Calculated properties

OH⁻ attack in water that opens the SiF2O(SiH2O) ring (a cluster mimicking strained SiO2) at the Si–O bond of SiF2-O, with 3 extra explicit water molecules and 1 M etchant, via an associative route by LC-ωPBE-D3(BJ)/SMD//B3LYP-D4 (remark: this method missed its lab check; no saddle was found, so a constrained structure stands in for it; in ωB97M-V/SMD it lies below a neighboring minimum, so is no barrier from that side) → ΔG_TS1 referenced to the separate reactants (Si–O bond making and H transfer, T = 25 °C) 38.3 kJ/mol
Ru(chd) adsorbed on Al-terminated RuAl(100) precovered with 9.3 Al per nm², 1.07 nm² cell, chd: 1,3-cyclohexadiene by rev-vdW-DF2 (remark: this method missed its lab check on clean surfaces) → E_form (ref. Ru(s), CH4(g), H2(g)) 4.06 eV, ΔΔE_ads vs. clean surface (positive = weaker binding) -1.36 eV
hexafluoroacetylacetone (enol) adsorbed on β-Si3N4(0001) with 6.0 NH2 and 6.0 NH per nm², coverage 0.67 per nm², reacted: split into C5HO2F6 (unbound) and H (on N), 1 O-H bond opened by rev-vdW-DF2//r²SCAN+rVV10 (remark: not checked against measurements; other products may be lower) → E_ads for reactive adsorption from the gas phase (negative if exothermic) -1.16 eV
the reaction SiICH2CHCH2* → SiCH2CHCH2* + I* on Si-terminated CoSi2(111) by rev-vdW-DF2 (remark: not checked against measurements) → reaction energy with each species adsorbed separately -0.23 eV
aqueous cleavage of the Si-Si bond of SiH2(OH)-SiH2BH3⁻ (a cluster model of boron-doped silicon) by OH⁻, 3 additional explicit waters, etchant concentration 1 mol/L, associative mechanism, alternative to the lowest-energy path located by DLPNO-CCSD(T)/CBS//B3LYP-D4 plus ωB97M-V/SMD solvation (remark: this method missed its lab check; continuum solvation is poor at so high a charge) → largest free energy barrier at 25 °C measured from the reactants or any preceding minimum 94.8 kJ/mol
diamond cubic Si [Fd-3m, No. 227], interstitial Si (Si_{i}), charge +2, atom: Si with 10 Si at 2.46 to 2.78 Å, part of the defect by PBEsol ΔSCF on r²SCAN geometries (remark: such values missed their lab check; one k-point can split like atoms by about 0.3 eV; the frozen core may make Si's shifts 10 to 20% too large) → Si 2p XPS chemical shift relative to the defect-free host 1.77 eV
hydrolytic cleavage of the gallium–arsenic bond of the GaAs model compound Ga(OH)2(H2O)-AsH2 by H2O in an aqueous medium, no further explicit waters, etchant at 1 mol/L, hydrolysis by LC-ωPBE-D3(BJ)/SMD//B3LYP-D4 (remark: this method missed its lab check; includes the metal's uptake of water; the metal may hold too few waters) → G(reactant complex) − G(separated reactants) at 25 °C 9.0 kJ/mol, Gibbs energy of the first transition state relative to the separated reactants (2 H transfers, 25 °C) 84.0 kJ/mol, Gibbs energy of the reaction intermediate referenced to the infinitely separated reactants (bond still intact, nothing newly coordinated to the metal except water, 25 °C) 13.1 kJ/mol, Gibbs free energy change from the separated reactants to the product complex at 25 °C 15.6 kJ/mol
a-In–Ga–Zn–O with cation ratio In:Ga:Zn = 2:1:2, Zn atom (bonded to 4 O and 1 H; to 4 O without the defect; 2.03 Å from the defect) at an O vacancy holding one H (charge +1; as H on metal; the missing O was bonded to 2 Ga and 1 Zn; nearest metals Ga at 1.8 Å, Zn at 2.1 Å, Ga at 2.3 Å, Zn at 2.9 Å and In at 3.2 Å) by HSE06 on r²SCAN geometries (remark: such values missed their lab check; a learned potential made the glass) → C_Q (e²qQ/h) of ⁶⁷Zn 39.9 MHz
GeS2 (amorphous), reaction Ge-S + H2O → Ge-OH + H-S of one molecule with one Ge-S bond, site selected as typical, Ge–S distance 2.22 Å, first shell of 4 S for the attacked Ge and 2 Ge for the leaving S, Ge–S–Ge = 100° by r²SCAN+rVV10 (remark: this method missed its lab check on reaction energies; a learned potential made the glass) → product-state energy with the free molecule plus empty glass as the zero of energy (negative = more stable) 0.52 eV
the reaction Ir(acac)3(g) + 24 H2O(g) → Ir(s) + 15 CO2(g) + 69/2 H2(g), acac: acetylacetonate by ωB97M-V with measured sublimation enthalpies (remark: this method missed its lab check) → ΔH_rxn(298 K) 11.09 eV
ZrO2 + 18.8 at.% Ti (cation basis), orthorhombic Pbca, antipolar, no applied stress, one SQS realization with cell contents Zr26Ti6O64 by HSE06 on r²SCAN+rVV10 geometries (remark: not checked against measurements) → highest occupied electronic level measured from that of the polar Pca2_1 structure, with energies lined up at the anions -0.07 eV, E_CBM − E_CBM(polar Pca21 phase), aligned at the anions -0.20 eV
the gas-phase reaction BH3 → BH + H2 by ωB97M-V → size of the imaginary frequency along the reaction coordinate at the transition state 247 1/cm, shortest B-H distance in the transition state (breaking bond) 1.804 Å, longest B-H distance in the transition state (breaking bond) 2.023 Å, TS H-H distance (new bond) 0.771 Å
Rh growth on Rh(111) by thermal ALD with the Rh(C2H4)2(acac)–NH3–H2 pulsing sequence, doses: 10 Pa for 2 s then 100 Pa for 10 s then 100 Pa for 10 s, with 5 s purges, acac: acetylacetonate by a mean-field microkinetic model on rev-vdW-DF2 (worse than guessing on published processes) (remark: this model missed its lab check; the model has no sink for the precursor's carbon, so any that stays limits growth; self-limited growth) → net per-cycle Rh growth at 200 °C 1.4 atoms/nm², net per-cycle Rh growth at 300 °C 2.0 atoms/nm², net per-cycle Rh growth at 400 °C 2.7 atoms/nm²
cubic HfN [Fm-3m, No. 225], vacancy-mediated Si diffusion, replacing nitrogen, with a nitrogen-site vacancy as its partner by optB86b-vdW on r²SCAN geometries (remark: not checked against measurements; activation energies built on it missed their lab check) → activation energy for migration in three dimensions 3.55 eV, maximum saddle-point energy of the dopant-moving jumps, with the lowest dopant–vacancy pair as zero 3.55 eV
polar orthorhombic ZrO2 (space group 29) with cation-site Sb at 6.25% and compensating O vacancies on 1.56% of the O sublattice, cell and ions relaxed to zero stress, single Zr30Sb2O63 SQS cell, single-domain state, 1 along the long axis, 3 along P measured from the fluorite phase by HSE06 (remark: not checked against measurements) → stiffness coefficient C44 85 GPa, stiffness coefficient C55 76 GPa, stiffness coefficient C66 108 GPa
ZnInGaO4 [R3m], Hf on In's site, ordered model, charge +1 by r²SCAN → off-center displacement of Hf 0.03 Å
cubic SiC [F-43m, No. 216], Lomer dislocation, Burgers vector 1/2⟨110⟩, line along ⟨110⟩, glide plane (001), core structure: 5/7 ring, dipole array with cores 15 Å apart by dielectric-dependent r²SCAN hybrid on r²SCAN geometries (remark: the same calculation in HSE06 missed its lab check; the crystal between the cell's cores is strongly sheared) → HOMO position above bulk E_v, both cores considered, bulk bandgap 2.6 eV 0.35 eV, lowest unoccupied state above the bulk valence band maximum, over both dislocation cores, for a bulk band gap of 2.6 eV 2.54 eV
aqueous Hf(OH)3-OHf(OH)3 + NH3 reaction (Hf–O cleavage, HfO2 cluster model), 3 extra explicit H2O, [etchant] = 1 M, incoming ligand coordinates to the metal first by LC-ωPBE-D3(BJ)/SMD//B3LYP-D4 (remark: this method missed its lab check; the change with temperature is unreliable; the metal has fewer neighbors than in many solids, so may react far more easily than its film; the metal may hold too few waters; ωB97M-V's barriers on metals are below measured ones; forms with a further bridge, which can be much lower, were left out) → log10 of the pseudo-first-order Eyring rate constant per bond in s⁻¹ at 80 °C and 1 mol/L etchant 2.7
SiCl4 on Mo(110) bearing a (2×1) half layer of O at threefold sites, undissociated, 0.89 molecules/nm² by rev-vdW-DF2 (remark: not checked against measurements; at best metastable, as a reacted form is lower in r2SCAN+rVV10) → adsorption energy E_ads (negative = exothermic) -0.44 eV
isolated system of one neutral rubidium atom and one neutral thallium atom, zero of energy at infinitely separated atoms, lowest electronic state obtained by scalar-relativistic CCSD(T) (remark: not checked against measurements) → interaction potential at an internuclear distance of 1 Å 270.5 eV
tetragonal (P42/nmc) HfO2 with Ce on 6.25% of the cation sites, clamped to the polar phase's (111) plane at -3% biaxial strain, in its own lowest orientation, one quasi-random Hf30Ce2O64 cell by r²SCAN+rVV10 (remark: this method missed its lab check; the tetragonal cell is distorted, and is tetragonal only on average) → ⟨ε^S⟩, static relative permittivity 20.0, strain-clamped static relative permittivity normal to the film, c axis at about 55° to the normal 16.7, lowest principal clamped static permittivity ε^S 15.9, median principal value of the static relative permittivity tensor, constant strain 18.9, ε_max^S (static, largest principal value) 25.2
Ta(NH3)I5* → Ta(NH3)I4* + I* on the N-terminated ε-TaN(10-11) surface by rev-vdW-DF2 → stretched Ta-I bond length in the TS geometry (bond breaking) 3.56 Å, magnitude of the imaginary vibrational wavenumber at the saddle point, slab kept rigid 32 1/cm, q_Bader(ads) at the TS -0.82 e, zero-point energy correction to the forward activation energy 0.00 eV
reaction Ru(C6H6)(chd)* → Ru(chd)* + C6H6* on Ru(0001) precovered with 1.3 chd per nm², 1.59 nm² cell, chd: 1,3-cyclohexadiene by r²SCAN+rVV10//rev-vdW-DF2 (remark: the same calculation in rev-vdW-DF2 missed its lab check on clean surfaces' barriers; the search may have missed a lower arrangement of the layer; the path may rise further; only an estimate, as no saddle converged) → transition-state energy relative to the adsorbed reactant 0.87 eV
elementary step CH2N* → HCN* + H* on Si-terminated MoSi2(10-11) (hexagonal phase) by optB88-vdW//rev-vdW-DF2 (remark: the same calculation in rev-vdW-DF2 missed its lab check) → transition-state energy relative to the adsorbed reactant 0.85 eV